Calculated properties

Crystal  Space group  Case  Method  Remark  Result
monoclinic indium gallium zinc oxide (InGaZnO4)  #10  lithium on the zinc site adjacent to tungsten on the indium site, with its cations ordered, in its lowest form at each charge  HSE06  the supercell may bias an open shell's anisotropy; not checked against measurements  variation in defect formation energy with Fermi level at the top of the valence band, charge state +1, isotropic volume change of -1.5% -45 meV; variation in defect formation energy with Fermi level at the top of the valence band, charge state +1, isotropic volume change of +1.5% 30 meV; ΔE_form (-2% biaxial strain, (001) plane, q = +1, EF at VBM) -246 meV; ΔE_form (+2% biaxial strain, (001) plane, q = +1, EF at VBM) 268 meV; strain-induced shift in formation energy for charge state q = +1 with EF at the valence band maximum, uniaxial stress along [100], ε = -1% -26 meV; strain-induced shift in formation energy for charge state q = +1 with EF at the valence band maximum, uniaxial stress along [100], ε = +1% 27 meV
quartz (silicon(IV) oxide)  #154  boron on the silicon site, in its lowest form at each charge  HSE06  not checked against measurements  variation in defect formation energy with Fermi level at the top of the valence band, charge state -1, isotropic volume change of -1.5% -45 meV; variation in defect formation energy with Fermi level at the top of the valence band, charge state -1, isotropic volume change of +1.5% 41 meV; ΔE_form (-2% biaxial strain, (001) plane, q = -1, EF at VBM) -94 meV; ΔE_form (+2% biaxial strain, (001) plane, q = -1, EF at VBM) 72 meV; ΔE_form (-1% strain, uniaxial stress ∥ [100], q = -1, EF at VBM, most stable orientation) -29 meV; ΔE_form (+1% strain, uniaxial stress ∥ [100], q = -1, EF at VBM, most stable orientation) -6 meV
aluminium nitride (AlN)  -  yttrium on the aluminum site adjacent to a vacant aluminum site, in its lowest form at each charge  HSE06  not checked against measurements  variation in defect formation energy with Fermi level at the top of the valence band, charge state -1, isotropic volume change of -1.5% 284 meV; variation in defect formation energy with Fermi level at the top of the valence band, charge state -1, isotropic volume change of +1.5% -295 meV; ΔE_form (-2% biaxial strain, (001) plane, q = -1, EF at VBM) 1060 meV; ΔE_form (+2% biaxial strain, (001) plane, q = -1, EF at VBM) -1168 meV; ΔE_form (-1% strain, uniaxial stress ∥ [100], q = -1, EF at VBM, most stable orientation) 174 meV; ΔE_form (+1% strain, uniaxial stress ∥ [100], q = -1, EF at VBM, most stable orientation) -221 meV
alpha-Al2O3  R-3c  vacancy of Al next to a vacancy of O, in its lowest form at each charge  HSE06  the supercell may bias an open shell's anisotropy; not checked against measurements  formation energy relative to the unstrained crystal at -1.5% hydrostatic volume strain, defect charge 0 89 meV; formation energy relative to the unstrained crystal at +1.5% hydrostatic volume strain, defect charge 0 -106 meV; change in defect formation energy at -2% biaxial strain in the (001) plane for charge state 0 57 meV; change in defect formation energy at +2% biaxial strain in the (001) plane for charge state 0 -244 meV; formation enthalpy change of the defect in charge state 0 with uniaxial loading along [100] to -1% strain, preferred orientation -24 meV; formation enthalpy change of the defect in charge state 0 with uniaxial loading along [100] to +1% strain, preferred orientation -87 meV
germanium (Ge)  -  arsenic on a lattice site adjacent to oxygen in an interstitial position, in its lowest form at each charge  HSE06  -  variation in defect formation energy with Fermi level at the top of the valence band, charge state +1, isotropic volume change of -1.5% 106 meV; variation in defect formation energy with Fermi level at the top of the valence band, charge state +1, isotropic volume change of +1.5% -103 meV; E_f(ε) − E_f(0) for charge state q = +1 with EF at the VBM, biaxial strain ε = -2% in the (001) plane, most favorable orientation 272 meV; E_f(ε) − E_f(0) for charge state q = +1 with EF at the VBM, biaxial strain ε = +2% in the (001) plane, most favorable orientation -12 meV; ΔE_form (-1% strain, uniaxial stress ∥ [110], q = +1, EF at VBM, most stable orientation) 71 meV; ΔE_form (+1% strain, uniaxial stress ∥ [110], q = +1, EF at VBM, most stable orientation) -40 meV
diamond cubic Si  Fd-3m  Ga on Si's site next to Ga on Si's site, in its lowest form at each charge  HSE06  the pair may not be bound  variation in defect formation energy with Fermi level at the top of the valence band, charge state -2, isotropic volume change of -1.5% 60 meV; variation in defect formation energy with Fermi level at the top of the valence band, charge state -2, isotropic volume change of +1.5% -62 meV; E_f(ε) − E_f(0) for charge state q = -2 with EF at the VBM, biaxial strain ε = -2% in the (001) plane, most favorable orientation -99 meV; E_f(ε) − E_f(0) for charge state q = -2 with EF at the VBM, biaxial strain ε = +2% in the (001) plane, most favorable orientation -448 meV; ΔE_form (-1% strain, uniaxial stress ∥ [110], q = -2, EF at VBM, most stable orientation) -126 meV; ΔE_form (+1% strain, uniaxial stress ∥ [110], q = -2, EF at VBM, most stable orientation) -105 meV
tetragonal germanium oxide  -  zinc on the germanium site, in its lowest form at each charge  HSE06  the supercell may bias an open shell's anisotropy; not checked against measurements  variation in defect formation energy with Fermi level at the top of the valence band, charge state -1, isotropic volume change of -1.5% 133 meV; variation in defect formation energy with Fermi level at the top of the valence band, charge state -1, isotropic volume change of +1.5% -132 meV; ΔE_form (-2% biaxial strain, (001) plane, q = -1, EF at VBM) 300 meV; ΔE_form (+2% biaxial strain, (001) plane, q = -1, EF at VBM) -258 meV; strain-induced shift in formation energy for charge state q = -1 with EF at the valence band maximum, uniaxial stress along [100], ε = -1% 43 meV; strain-induced shift in formation energy for charge state q = -1 with EF at the valence band maximum, uniaxial stress along [100], ε = +1% -34 meV
4H-carborundum  #186  gold on the silicon site, in its lowest form at each charge  HSE06  not checked against measurements  variation in defect formation energy with Fermi level at the top of the valence band, charge state +1, isotropic volume change of -1.5% 178 meV; variation in defect formation energy with Fermi level at the top of the valence band, charge state +1, isotropic volume change of +1.5% -173 meV; ΔE_form (-2% biaxial strain, (001) plane, q = +1, EF at VBM) 424 meV; ΔE_form (-1% strain, uniaxial stress ∥ [100], q = +1, EF at VBM, most stable orientation) 87 meV; ΔE_form (+1% strain, uniaxial stress ∥ [100], q = +1, EF at VBM, most stable orientation) -81 meV